With PBEsol, we obtain for a S substitutional on P in orthorhombic Ba2MgP2 (No. 72) (1 of 12 replaced) (remark: doubtful: it relaxed to a cell whose proportions differ from the given one's by over 8%) a substitutional energy of -1.1 eV.
Calculations on a neutral S-on-Te antisite (site 1 of 3) in CdZn3STe3 (Pm) (32-atom cell, from the pure elements) with MACE-MPA-0 (machine-learned potential) yield a formation energy E_f of -0.3 eV.
With MACE-MPA-0 (machine-learned potential), we obtain for Ti8Al2CN3O2 (Cm) a polycrystalline shear wave velocity of 4.210 km s⁻¹ and a θD^el of 618.1 K.
With HSE06, we obtain for tetragonal ordered CdS0.5Se0.5 (No. 141) a calculated energy band gap of 0.7 eV.